Calculated properties

Within r2SCAN, Ga_Si near the interface of the Si3N4-capped polar faces of GaN (5.6 Å into the amorphous Si3N4 from interface 1, the Ga face, (0001), of GaN against Si3N4, at a site bonded to 4 N, Fermi level at the VBM of GaN, against α-Ga and Si) (remark: one site in one model; includes a wider rearrangement of the stack; its depth differs with its charge; not checked against measurements) is found to have a formation energy (charge +1) of 0.97 eV.
Within B2GP-PLYP-D3(BJ)//ωB97X-D3(BJ), electron-impact ion-pair formation from gas-phase TaF4(NiPr2) giving rearranged TaF3(NiPr2)⁺ and F⁻ (remark: not checked against measurements) is found to have a thermochemical threshold energy at 0 K of 8.69 eV.
Within r2SCAN+rVV10//rev-vdW-DF2, SiH3N(CH3)2 on N(CH3)2-covered, Si-terminated Mo3Si(110) (N(CH3)2 coverage 3.7 nm⁻²) (supercell area of 1.35 nm²) (remark: the same calculation in rev-vdW-DF2 missed its lab check on clean surfaces; the layer rearranges into a higher form than its reference, and a lower one may exist; the search may have missed a lower arrangement of the layer) is found to have an adsorption energy (negative if bound) of -1.54 eV and a change in adsorption energy from the clean surface (positive if weaker) of 0.92 eV.
Within DD-r2SCAN, Ga-site Si neighboring the As vacancy in zinc-blende GaAs in F-43m (most stable geometry for each charge state) (remark: the pair may not be bound) is found to have a transition level above valence band (+2/0) of 0.52 eV, a pressure coefficient of the transition level's height above the valence band (+2/0) of -64 meV/GPa and a pressure coefficient of the transition level's depth below the conduction band (+2/0) of 178 meV/GPa.
Within RPBE, O diffusion along the coincidence interface of Ru(0001) with Si-terminated 3C-SiC(111) (lattices matched 4:3 by surface cells, in-plane rotation 30°, SiC lattice strained to fit by 1.4% and 1.4%) (remark: the same calculation in r2SCAN missed its lab check; an idealized interface) is found to have a segregation energy from its most stable site in bulk Ru (negative if bound) of -2.59 eV.
polar o-Hf0.5Zr0.5O2 with 6.25% of the cations replaced by Er and 1.56% of the O sites left vacant as compensation ((111) thin film, in-plane biaxial strain -2%, one Hf15Zr15Er2O63 quasirandom supercell, homogeneous ferroelectric switching with the path passing through the tetragonal polymorph) was studied in r2SCAN+rVV10 (remark: not checked against measurements), where its switching barrier equals 44.2 meV per formula unit, its energy of the reversed state relative to the start, with the dopants left in place equals 17.6 meV per formula unit, its spontaneous polarization (half the charge switched along c) equals 52.2 μC/cm² and its spontaneous polarization (normal to the film) equals 31.1 μC/cm².
N on O's site next to interstitial H in InGaZnO4 in P2/m (with its cations ordered, on the O site with 2 Ga + 2 Zn neighbours at a mean 2.03 Å, net spin 1 μB at charge +1 and 0 μB at charge 0, in a metastable form at charge +1) was studied in DD-r2SCAN (remark: one charge is never the lowest (negative U); the pair isn't bound at some charges; the carrier changes its orbital on the way; from an extrapolated curve; such barriers missed their lab check, and real ones can be far lower), where its classical capture barrier from the configuration-coordinate curves (hole capture at charge 0) equals 0.01 eV.
Br_i diffusion in Ni2Al3 in P-3m1 (resting configuration: Br substituting for Ni, displaced Ni atom pushed off its site, minimum-diffusivity direction [001]) was studied in r2SCAN + harmonic transition-state theory (remark: not checked against measurements; the lowest interstitial has a host atom off its site, which may take a high barrier to reach; one saddle of the network is mostly a move of host atoms, with an assumed prefactor; most of the impurity would be trapped at vacancies, so a measured diffusivity would be lower; reaching this path from the most stable site may cost more), where its log10 of the diffusivity in m²/s (100 °C) equals -44.4, its log10 of the diffusivity in m²/s (400 °C) equals -27.2, its log10 of the diffusivity in m²/s (800 °C) equals -19.2, its activation energy of diffusion (Arrhenius slope at 400 °C) equals 2.85 eV and its log10 of the diffusion prefactor D0 in m²/s (400 °C) equals -5.8.
Within r2SCAN on HSE06 geometries, O-site C neighboring O-site C in sapphire (Al2O3) (charge state +1, total spin 1/2, approximate point group C1) is found to have a net spin on all the Al atoms of 0.24 electrons, a net spin on all the C atoms of 0.62 electrons and a net spin on all the O atoms of 0.14 electrons.
Within r2SCAN, Ge_i diffusion in TiSi2 in Cmcm (cell edges ordered a < c < b) is found to have a magnetic moment of Ge (in the lowest state) of 0 μB, a relaxation volume (in the lowest state) of 22.8 Å³, a shortest Ge-Si distance (in the lowest state) of 2.43 Å and a shortest Ge-Ti distance (in the lowest state) of 2.60 Å.
Interstitial C in RhSi in Pnma (another low site, C next to 3 Si and 2 Rh, 1.43 Å from the nearest ideal Rh site) was studied in RPBE on rescaled r2SCAN geometries (remark: not checked against measurements), where its relative energy (above r2SCAN's most stable site, which has C next to 3 Si and 2 Rh, host Si displaced off the lattice sites; without zero-point energy) equals 0.02 eV.
Within r2SCAN, the (32-51) TB in hcp-Zr (remark: this method missed its lab check) is found to have a grain boundary energy of 0.635 J/m² and an excess volume per area of 0.07 Å.
polar o-HfO2 with 12.5% of the cations replaced by Al and 3.12% of the O sites left vacant as compensation ((111) thin film, in-plane biaxial strain -2%, one Hf28Al4O62 quasirandom supercell, homogeneous ferroelectric switching with the path passing through the tetragonal polymorph) was studied in r2SCAN+rVV10 (remark: this method missed its lab check; a more distorted form of the stress-free polar phase is lower; the path passes a structure below both polar states; the tetragonal structure is distorted; real films switch at far lower fields), where its intrinsic coercive field from the path's steepest slope (forward) equals 12.8 MV/cm and its intrinsic coercive field from the path's steepest slope (backward) equals 23.3 MV/cm.
an unsupported (0001) nanosheet of 6 cation layers taken from the wurtzite polymorph of ZnO (P6_3mc) (2×2 in-plane supercell, A = 36 Å², 3 OH⁻ added to the positive termination and an equal number of H⁺ to the negative one) was studied in r2SCAN+rVV10 (remark: not checked against measurements), where its effective coordination number in cation layer 1 (counted from the polarization's positive face) equals 5.1, its effective coordination number in cation layer 2 (counted from the polarization's positive face) equals 3.9, its effective coordination number in cation layer 3 (counted from the polarization's positive face) equals 3.9, its effective coordination number in cation layer 4 (counted from the polarization's positive face) equals 3.9, its effective coordination number in cation layer 5 (counted from the polarization's positive face) equals 3.9 and its effective coordination number in cation layer 6 (counted from the polarization's positive face) equals 3.8.
The band of the symmetric N-H stretch of NH2 bonded to Si (one mode per cell) at the reacting site after the step N-H* + HfCl4 → N-HfCl3* + HCl on β-Si3N4(0001) with NH2 and NH coverages of 6.0 and 6.0 nm⁻² (1.5 nm² surface cell) was studied in PBEsol (remark: not checked against measurements; the product may have lower forms), where its infrared intensity (per cell, field normal to the surface) equals 5.5 km/mol.
GaAs:Ca (F-43m, N_Ca = 6.9×10²⁰ cm⁻³, 3.12% of Ga sites) (neutral dopants on a regular lattice, r2SCAN cell of the dopant-free crystal, SOC off) was studied in HSE06 on r2SCAN geometries (remark: this method missed its lab check), where its calculated change in the band gap on doping (between the host-like band edges) equals -0.028 eV.
a free-standing (101) slab of tetragonal (P42/nmc) ZrO2 with 6 cation layers (indices referred to a 3.6 × 3.6 × 5.2 Å cell, clean surfaces, 2 Sc substituting for Zr and 1 O vacancy per 45 Å² surface cell, dopants in the second cation layer from the surface) was studied in r2SCAN+rVV10 (remark: not checked against measurements; the doped film is only metastable), where its solution energy (taking up bixbyite Sc2O3 and giving off monoclinic ZrO2) equals 0.047 eV per Sc and its change on doping in the vacuum-level step (face near the dopants minus far face) equals -0.92 eV.
An O atom (bonded to 1 In, 1 Ga and 1 Zn; 2.99 Å from the defect) at an O vacancy holding two H (charge +2; as one H on metal and a hydroxyl; the missing O was bonded to 1 In, 1 Ga and 2 Zn; nearest metals Zn at 2.0 Å, Zn at 2.0 Å, In at 2.2 Å, Ga at 2.4 Å and Zn at 3.4 Å) in a-InGaZnO (In:Ga:Zn = 1:1:2) was studied in HSE06 on r2SCAN geometries (remark: such values missed their lab check; a learned potential made the glass), where its quadrupole coupling C_Q of ¹⁷O equals 6.11 MHz.
The reaction S-S + H2 → S-H + H-S of one molecule with one S-S bond in GeS2 with an amorphous structure (minimum encountered when sampling such bonds) was studied in PBE0-D3(BJ) on r2SCAN+rVV10 geometries (remark: barely checked against measurements; a learned potential made the glass; probably about 0.2 eV too low, to judge by coupled cluster on molecules), where its transition-state energy (relative to the free gas and the empty glass) equals 2.09 eV.
Hf-site La neighboring Hf-site Y in zircon-type HfSiO4 (0 charge state, S = 1, near-C1 symmetry) was studied in DD-PBE0 on HSE06 geometries (remark: the defect's images may have set the spin's place), where its net spin on all the Hf atoms equals -0.03 electrons, its net spin on all the La atoms equals 0.02 electrons, its net spin on all the O atoms equals 2.05 electrons, its net spin on all the Si atoms equals -0.04 electrons and its net spin on all the Y atoms equals 0.00 electrons.
Within r2SCAN+rVV10, a wurtzite-phase Al0.75Y0.25N (0001) layer between two grounded Zr (0001) contacts (single-domain film 8 cation planes thick, less abundant cation ordered in zigzag chains, hexagonal close-packed zirconium strained to match the film) (remark: not checked against measurements; an interface reacted; a band edge is near the Fermi level in r2SCAN+rVV10, so carriers may spill into the film) is found to have an out-of-plane zero-field polarization of the structure in the film's middle (counted from the layered hexagonal structure) of 119.3 μC/cm² and an electric displacement field in the film's middle of 122.5 μC/cm².
Hf-site Rh in HfZrO4 in Pc (polar orthorhombic phase, Hf and Zr in alternate (001) planes, charge -2, spin 1/2, about C1 symmetry, nucleus: Zr with 7 O at 1.96 to 2.29 Å, 3.49 Å from the atom with the most spin) was studied in r2SCAN on HSE06 geometries (remark: not checked against measurements), where its quadrupole coupling eQVzz/h of ⁹¹Zr equals -41.8 MHz.
CH3OH adsorbed on a (211) rhodium surface already carrying 1.7 ethylcyclopentadienyl ligands per square nanometer (supercell area of 1.78 nm²) was studied in rev-vdW-DF2 (remark: this method missed its lab check on clean surfaces; the clean surface's cell may differ in width), where its change in adsorption energy from the clean surface (positive if weaker) equals 0.06 eV.
Within r2SCAN on r2SCAN+rVV10 geometries, a C atom (bonded to 3 F and C; one of 2 alike) of intact adsorbed hexafluoroacetylacetone (enol) on hexagonal La2O3 with a bare (0001) surface (0.83 nm⁻² coverage) (remark: a little less sure, as it converged slowly) is found to have a Bader charge of C (with the core hole, counting its charge) of 0.89 e and an adsorbate's gain of Bader electrons with the core hole (which overstates the charge transfer) of 0.19.
Within r2SCAN with a full core hole, an O atom (neighbours Ga at 1.85 Å (which has 4 O), Zn at 1.97 Å (4 O), Zn at 2.02 Å (4 O), Zn at 2.12 Å (5 O)) in amorphous GaZnO_x (Ga/Zn = 1/2) (quenched structure 6, no defects, broadening of 1 eV, energy axis shifted so the ZnO peak matches experiment) (remark: not checked against measurements; a learned potential made the glass) is found to have a peak cross-section of the O K-edge absorption (1st of 3 peaks) of 0.97 Mb, a peak cross-section of the O K-edge absorption (2nd of 3 peaks) of 0.80 Mb and a peak cross-section of the O K-edge absorption (3rd of 3 peaks) of 0.72 Mb.
Within DD-PBE0 on HSE06 geometries, Mg on Si's site next to Sc on Si's site in 4H-SiC in P63mc (4H polytype, charge +1, spin 2, on the hexagonal site of Si and the quasi-cubic site of Si, about Cs symmetry, nucleus: Sc with 5 C at 2.09 to 2.87 Å, part of the defect, 2.16 Å from the atom with the most spin) (remark: the ground state is unsure) is found to have a net spin on the atom (in its Voronoi cell) of 0.134 electrons.
Within LAK on r2SCAN geometries, a Ga atom (bonded to 5 O; 3.31 Å from the defect) at interstitial H (charge -1; as H on metal; nearest metals Ga at 1.6 Å, In at 2.0 Å, Ga at 2.7 Å, In at 2.7 Å and Ga at 3.3 Å) in amorphous InGaO_x (In/Ga = 1/1) (remark: such values missed their lab check; a learned potential made the glass; usually not the lowest form at this charge) is found to have a quadrupole coupling C_Q of ⁷¹Ga of 12.0 MHz.
the product complex of the gas-phase protolysis Sc(N(CH3)2)3 + HCOOH → Sc(N(CH3)2)2(HCOO) + HN(CH3)2 (singlet) was studied in ωB97M-V//ωB97X-D3(BJ) (remark: not checked against measurements), where its enthalpy at 298 K relative to the separated reactants equals -271.6 kJ/mol.
Within LAK on r2SCAN geometries, an O atom (bonded to 1 In, 2 Ga and 1 Zn; 3.53 Å from the defect) at an O vacancy (charge +2; the missing O was bonded to 2 Ga and 1 Zn; nearest metals Ga at 1.9 Å, Zn at 2.3 Å, Ga at 2.6 Å, Zn at 3.2 Å and Zn at 3.2 Å) in a-InGaZnO (In:Ga:Zn = 1:2:1) (remark: such values missed their lab check; a learned potential made the glass) is found to have a quadrupole coupling C_Q of ¹⁷O of 3.49 MHz.
Within HSE06, Ru on W's site in WO3 in P21/c (remark: less sure for a partly filled d or f shell; a lower state may be missing; a charge may not be stable; the host's gap is unsure) is found to have a transition level below conduction band (-2/-3) of 0.37 eV.
Within transition-state theory on HSE06-D3(BJ)//r2SCAN+rVV10, the reaction O-GaMe2* + AcOH → O-GaMe(OAc)* + CH4 (co-reactant's ligand exchange; following O-H* + GaMe3 → O-GaMe2* + CH4; the grafted Ga is bonded to one O and one OH of the surface) on α-cristobalite SiO2(101) surface with 4.9 single silanol groups/nm² (cell area 1.63 nm²) (remark: r2SCAN+rVV10 missed its lab check on barriers) is found to have a log10 of the rate of crossing the barrier in s⁻¹ (from the gas at 1 Torr, per free site, 200 °C) of 2.9, a log10 of the rate of crossing the barrier in s⁻¹ (from the gas at 1 Torr, per free site, 300 °C) of 2.4, a log10 of the rate of crossing the barrier in s⁻¹ (from the gas at 1 Torr, per free site, 400 °C) of 2.2, a log10 of the rate constant of crossing the barrier in s⁻¹ (from the adsorbed state, 100 °C) of 3.1, a log10 of the rate constant of crossing the barrier in s⁻¹ (from the adsorbed state, 200 °C) of 5.1 and a log10 of the rate constant of crossing the barrier in s⁻¹ (from the adsorbed state, 300 °C) of 6.4.
Within binary-encounter-Bethe (BEB) theory on G0W0 levels//ωB97X-D3(BJ), gaseous C4F10 (name: decafluorobutane) (remark: not checked against measurements) is found to have a total electron-impact ionization cross section at 15 eV of 0.0523 Å², a total electron-impact ionization cross section at 20 eV of 1.41 Å², a total electron-impact ionization cross section at 30 eV of 6.25 Å², a total electron-impact ionization cross section at 50 eV of 12.3 Å², a total electron-impact ionization cross section at 70 eV of 15.2 Å² and a total electron-impact ionization cross section at 100 eV of 16.7 Å².